Computed values

formula	space group	functional	computed bandgap energy [eV]
BaSrSi	Pnma	r²SCAN	0.2